Calculated properties

Ga2Sb2Se3 (R3m) by r2SCAN+D4 => density 5.43 g/cm³, energy above competing phases 184 meV/atom
Ti3BO (Pnma) by PBEsol => density 5.03 g/cm³, energy above competing phases 23 meV/atom, states at Fermi level 0.75 per eV per atom
InNaGeAs (R-3m) by r2SCAN+rVV10 => density 4.71 g/cm³, energy above competing phases 56 meV/atom, cohesive energy 3.02 eV/atom, states at Fermi level 0.02 per eV per atom
SrFeSi2O6 (C2/c) by r2SCAN+U => density 4.14 g/cm³, energy above competing phases -2 meV/atom
Cu5NiCo2 (R-3m) by r2SCAN => density 9.19 g/cm³, energy above competing phases 52 meV/atom, cohesive energy 4.15 eV/atom, states at Fermi level 0.51 per eV per atom
Bi2ZnZr (Cmc21) by r2SCAN+rVV10 => density 10.00 g/cm³, energy above competing phases 52 meV/atom, cohesive energy 3.45 eV/atom, states at Fermi level 0.29 per eV per atom
V2In4Fe8SrO24 (P-3m1) by r2SCAN+U => density 5.14 g/cm³, energy above competing phases 37 meV/atom
CuVN2 (I-42d) by r2SCAN => density 5.45 g/cm³, cohesive energy 5.09 eV/atom, states at Fermi level 0.033 per eV per atom
NiCu3O6 (P21/m) by r2SCAN+U => density 5.55 g/cm³, energy above competing phases 87 meV/atom, states at Fermi level 0.21 per eV per atom
RhMnGe (P63/mmc) by r2SCAN => density 8.86 g/cm³, energy above competing phases 69 meV/atom, cohesive energy 4.65 eV/atom, states at Fermi level 0.42 per eV per atom
barium zirconium selenide (BaZrSe3) (Pnma) by r2SCAN+rVV10 => density 5.65 g/cm³, energy above competing phases -35 meV/atom, cohesive energy 5.23 eV/atom
In3Y2N5 (Cmc21) by r2SCAN => density 5.96 g/cm³, energy above competing phases 99 meV/atom, cohesive energy 4.68 eV/atom
tellurium disulfide (TeS2) (P2/c) by r2SCAN+D4 => density 3.79 g/cm³, energy above competing phases 65 meV/atom
SnZnBaSe4 (P4mm) by r2SCAN => density 5.49 g/cm³, energy above competing phases 218 meV/atom, cohesive energy 3.33 eV/atom, states at Fermi level 0.19 per eV per atom; vs observed: SnZnBaSe4 (orthorhombic): density = 5.081 g/cm³ (calculated from X-ray cell)
TaRuHfO7 (P21/c) by r2SCAN+rVV10 => density 8.16 g/cm³, energy above competing phases 68 meV/atom, cohesive energy 6.73 eV/atom
IrPdZn2S5 (P1) by r2SCAN+rVV10 => density 6.00 g/cm³, energy above competing phases 77 meV/atom, cohesive energy 4.06 eV/atom, states at Fermi level 0.05 per eV per atom
Pt2Te3 (P-3m1) by r2SCAN+rVV10 => density 9.06 g/cm³, cohesive energy 4.18 eV/atom, states at Fermi level 0.46 per eV per atom
La2PdS5 (Pbam) by r2SCAN+rVV10 => density 5.29 g/cm³, cohesive energy 5.22 eV/atom, states at Fermi level 0.053 per eV per atom
TaCO4 (P42/mnm) by r2SCAN => density 5.29 g/cm³, energy above competing phases 64 meV/atom, cohesive energy 6.74 eV/atom
InRu2Sb5 (Pnma) by r2SCAN+rVV10 => density 8.56 g/cm³, energy above competing phases 180 meV/atom, cohesive energy 3.84 eV/atom, states at Fermi level 0.54 per eV per atom
TaY2S5 (P-1) by r2SCAN+rVV10 => density 4.96 g/cm³, energy above competing phases 56 meV/atom, cohesive energy 5.97 eV/atom
Cu3RuSi3 (P21/m) by r2SCAN => density 7.28 g/cm³, energy above competing phases 226 meV/atom, cohesive energy 4.63 eV/atom, states at Fermi level 0.23 per eV per atom
SnGa4Sb2Te (I-42m) by r2SCAN+rVV10 => density 5.51 g/cm³, energy above competing phases 21 meV/atom, cohesive energy 3.15 eV/atom
germanium telluride (GeTe) (R-3m), spin polarisation off by r2SCAN+rVV10 => density 5.84 g/cm³, cohesive energy 3.35 eV/atom, states at Fermi level 0.034 per eV per atom; vs observed: GeTe (R3m): cohesive energy = 589 kJ/mol (heats of formation); GeTe (rhombohedral, low-temperature, R3m): density = 6.2 g/cm³ (experimental density)